Calculated properties

Compound; System; Theory; Remark; ¹⁷O NMR quadrupolar coupling parameter C_Q [MHz]
Ga-Zn-O in the amorphous phase (Ga:Zn at. ratio 5:1); "O atom (bonded to 4 Ga; 3.13 Å from the defect) at an O vacancy (charge 0; the missing O was bonded to 3 Ga; nearest metals Ga at 1.5 Å, Ga at 1.9 Å, Ga at 2.5 Å, Ga at 3.1 Å and Ga at 3.5 Å)"; LAK on r2SCAN geometries; "such values missed their lab check; a learned potential made the glass"; 2.33